Computed values

Compound	System	Method	Remark	Reaction energy (from the separated reactants to the adsorbed products, with the surface annealed) [eV]
amorphous HfO₂ surface bearing 6.7 OH groups per nm²	reaction LaCp3 → La(C5H5)2* + C5H5* (LaCp3 = tris(cyclopentadienyl)lanthanum), supercell area of 1.19 nm²	r²SCAN+rVV10	not checked against measurements; one patch of a glass that a learned potential made	-1.40